We ran r²SCAN on Si on N's site at the inversion domain boundary of the type IDB* on (10-10) in GaN [P63mc] (charge -1) and found that its shortest interatomic distance from Si at the site adjacent to the fault plane (closest site) is 2.174 Å and its shortest bond length of Si in the bulk-like region away from the fault is 2.187 Å.